Calculated properties

Task: estimate the HSE06@PBE result for Cd1 Mg1 O4 Zn2 in Pm, No. 6.
Answer: calculated width of the largest electronic gap close to E<sub>F</sub> 2.441 eV and calculated HOMO-LUMO gap 2.441 eV